Simulation summary

compound & space group & case & theory & remark & E_rel (q = +3, from the q = +4 geometry) [eV] \\
\hline
α-quartz SiO₂ & P3₂21 & native silicon interstitial (Siᵢ), spin magnetic moments of 0 and 1 μB in charge states +4 and +3, respectively, metastable in charge state +3 & r2SCAN meta-GGA & one charge is never the lowest (negative U); an unsure charge correction; from an extrapolated curve; such values missed their lab check & 3.01 \\